Simulation summary

Hf2WO7 (P2_1)
functional: r2SCAN+rVV10
cell volume per atom: 11.8 Å3/atom

Cu3GaO6 (Pc)
functional: DFT (r2SCAN)
cell volume per atom: 9.5 Å3/atom